bare CoSi2(111), ending in a Si-Co-Si trilayer, Br atom (in Br2Si; bonded to Si; one of 2 alike) of reacted SiBr4 (split into Br2Si (on Co and Si) and 2 × Br (on Co and Si)), coverage 0.91 per nm² by r2SCAN on r2SCAN+rVV10 geometries (remark: other products may be lower) → ground-state Bader charge of Br -0.64 e, Q_Bader of Br (final state, incl. core-hole charge) -0.03 e, number of electrons gained by the adsorbate on core-hole formation from Bader analysis, which overestimates the charge transfer 0.75
intermediate of the gas-phase oxidative addition Ru(acac)2(CO) + HI → RuH(acac)2I(CO), singlet, with both the old and the new bonds; acac: acetylacetonate by ωB97X-D3(BJ) → I–H distance (bond broken in the reaction) 1.80 Å, Mayer bond order of the I–H bond broken in the reaction 0.51, ruthenium–iodine distance for the bond that the reaction forms 2.73 Å, Mayer bond order (MBO) of the Ru–I bond created during the reaction 0.68, ruthenium–hydrogen distance for the bond that the reaction forms 1.69 Å, Mayer bond order (MBO) of the Ru–H bond created during the reaction 0.44